First-principles data

[rVV10] SiGeSe2S2 [No. 1], periodic 1/1 multilayer: mean electron effective mass = 0.77 m_e
[r²SCAN+D3(BJ)] CsScTe2 [No. 166]: mean electron effective mass = 0.56 m_e
[r2SCAN] zircon lutetium orthovanadate: mean electron effective mass = 1.18 m_e
[optB88-vdW] ZnHfO3 [No. 161]: mean electron effective mass = 0.40 m_e
[r²SCAN+rVV10] Cs2MnCdBr6 [P-6m2], 2 + 2 superlattice (remark: not the ground state): mean electron effective mass = 1.74 m_e
[r²SCAN-L] wurtzite gallium phosphide: mean electron effective mass = 0.20 m_e; vs measured: GaP (F-43m): electron mass 0.25 m_e (n-type, cyclotron mass, B along [100], pulsed-field cyclotron resonance)
[HSE06] Ca2Sn4Se3S3 [No. 13], periodic 2/2 multilayer: mean electron effective mass = 0.21 m_e
[r2SCAN] CsAg2I2Br [No. 63]: mean electron effective mass = 0.35 m_e
[PBEsol] AgFeCl3I [P1]: mean electron effective mass = 1.69 m_e
[r2SCAN] CsRbMgCdSb2 [No. 6], periodic 2/2 multilayer: mean electron effective mass = 0.24 m_e
[r2SCAN] zincblende zinc selenide [No. 216]: mean electron effective mass = 0.12 m_e; vs measured: electron mass 0.145 m_e (zincblende, 300 K)
[r2SCAN] MgZnSn2Sb4 [No. 82], periodic 1/1 multilayer: mean electron effective mass = 0.03 m_e
[r²SCAN+D3(BJ)] LuHBr2 [No. 194]: mean electron effective mass = 0.81 m_e
[PBEsol] GdVO4 [I41/amd]: mean electron effective mass = 1.02 m_e
[r2SCAN] CaMg2Sb2 [I4/mmm] (remark: doubtful: the gap is so narrow that the bands may be inverted): mean electron effective mass = 0.34 m_e